Formula	Space group	Case	Method	Remark	Magnetic moment [μB per atom]
Mn2Ga2Se5	P-3m1	sheet, 1 layer	HSE06	not the ground state	1.11
(010)-oriented double perovskite La2NiTiO6 surface	-	11.1 Å film	r2SCAN	-	0.20
Ba2TiMnSe6	-	(10-10) film, about 12 Å thick, with S for the outermost Se	HISS	-	0.30
FeCo4Al5	P4/mmm	-	PBEsol	-	0.03
1T-CrTe2	P-3m1	sheet, 2 layers	PBEsol	-	0.81
ordered CrSeCl0.5I0.5	Pmm2	sheet, 1 layer	LDA	-	1.00
(010)-oriented FeAuSb4 surface	P21/c	6.4 Å film	HSE06	-	0.18
TiTaO4	P21/c	(010) surface, 9.4 Å film	HSE06	-	0.17
MgCe2Cu2	P4/mbm	-	r2SCAN+SOC	-	0.40
RhCoNiAl3	P4mm	-	PBEsol	-	0.07
V2ZrCrN4	Pmmm	-	HISS	-	0.87
(100)-oriented Mn5Ge surface	Cmmm	7.4 Å film	r2SCAN	doubtful	1.70
(010)-oriented BiMnSe3 surface	P21/m	5.5 Å film	HISS	-	0.67
IrCo3	P-6m2	-	HSE06	-	1.63
(001)-oriented Fe2PdNi6 surface	C2/m	21.4 Å film	HSE06	-	1.30
(10-10)-oriented DyAgPb surface	P63mc	4.1 Å film	r2SCAN	-	1.62
Fe6Co	-	(11-20) film, about 10 Å thick ({321} on the underlying cubic axes), with Mn for the outermost Fe	HSE06	-	2.84
(10-11)-oriented NiCu surface	R-3m	4.3 Å film	LDA	-	0.24
RhSe2O8	C2/m	-	HSE06+D3(BJ)	-	0.09
(010)-oriented PtNi2 surface	C2/m	7.3 Å film	EV93	-	0.64
ReFeP	-	(010) film, about 8 Å thick	MS-PBEl	-	0.23
1T-VSe2	-	-	HSEsol	-	0.37
(001)-oriented WCr2 surface	I4/mmm	8.8 Å film	SCAN+rVV10	-	0.87
Fe3Co2	I4/mmm	-	r2SCAN	-	2.42